When an ordered monolayer of the alkyne C10H18 (R-C≡CH → RCC* + ½ H2, R = octyl) on clean Pt(111) (1-molecule cell, 3.75 molecules/nm²) is calculated with rev-vdW-DF2, the number of gauche torsions along the tails, N$_{g}$ is 0 per cell, the number of adsorbate–surface bonds averaged over the molecules is 4 per molecule and the mean bond length between adsorbate C and surface Pt is 2.08 angstrom.